[r2SCAN] CoSi2 [Fm-3m], free-standing 0.51 nm thick (111) film, 5 atomic layers, both faces Si-terminated and cut 1.53 Å above the next Si layer, 300 K, current along [10-1], by projection on atomic spheres: G_layer/G_total (ballistic, layer 1 from the top, Si) = 12.9 %, G_layer/G_total (ballistic, layer 2 from the top, Si) = 8.2 %, G_layer/G_total (ballistic, layer 3 from the top, Co) = 57.6 %
[r2SCAN] hydrogen interstitial defect in amorphous In-Ga-Zn oxide of metal composition In:Ga:Zn = 2:3:1, q = -1, H–In = 1.74 Å, nearest O at 2.67 Å from H (remark: a learned potential made the glass; this method's wavenumbers just missed their lab check): highest harmonic wavenumber of H = 1709 cm-1, Bader charge of H = -0.36 e
[LDA] polar orthorhombic (Pca21) ZrO2 with Ti on 6.25% of the cation sites, (111) film at -1% biaxial strain, one quasi-random Zr30Ti2O64 cell, uniform polarization reversal through the tetragonal structure (remark: the same calculation in r2SCAN+rVV10 missed its lab check; real films switch at far lower fields): intrinsic switching field from the maximum slope of the energy path, forward = 11.0 MV/cm, Ec,int from the path's maximum slope, backward direction = 8.9 MV/cm
[r2SCAN] nitrogen incorporated in place of oxygen in a low-density amorphous InGaZnO4 network (mass density 4.75 g/cm³), averaged over sites, EF = CBM, ½N2 and ½O2 references (remark: a learned potential made the glass; not checked against measurements, and a related check on crystals missed): energy of formation for charge state +1 = 5.64 eV, energy of formation for charge state -1 = 4.09 eV